Simulation summary

With PET-OMAD-S (machine-learned potential), we obtain for WHfCSi (R3m) (remark: doubtful: it relaxed to a cell whose proportions differ from the given one's by over 8%) an elastic stiffness coefficient c44 of 6.47 GPa and a Poisson's ratio (Voigt–Reuss–Hill average) of 0.438.